First-principles data

monoclinic NIO5 [Cm] (wavelength: 800) was studied in crystal optics for second-harmonic generation (r2SCAN+rVV10's bands, shifted to HSE06's gap), where its SHG walk-off angle (best PM direction, 800 nm fundamental) equals 2.7 degrees, its birefringence Δn at 800 nm equals 0.122 and its shortest phase-matched second-harmonic wavelength equals 359 nm.